Calculated properties

Within DFT-LDA, HgInPb3Bi (P-6) is found to have a net magnetization of 0.00 μB/atom.